[PET-OMat-S (machine-learned potential)] indium sulfide (InS), free-standing 2D crystal, under an in-plane biaxial strain of -0.75%: frequency of the lowest Γ-point optical mode (negative values denote imaginary frequencies) = 30.65 cm-1
[GFN1-xTB (tight binding)] CoNiSi4 (P4/mmm): volume = 14.2 Å³ per atom
[DFT (LDA)] VSnSe4, sheet, +2% uniaxial strain along a shortest lattice vector: theoretical energy gap = 0.00 eV
[SCAN] LaY (P-6m2), +1.2% biaxial strain in the (0001) plane: electronic density of states near the Fermi level (within about 0.2 eV) = 1.902 states/eV per atom, Fermi velocity averaged over the Fermi surface = 2.699 10⁵ m/s, elastic strain energy = 1.505 meV/atom, average in-plane normal stress (+ tensile, − compressive) = 0.658 GPa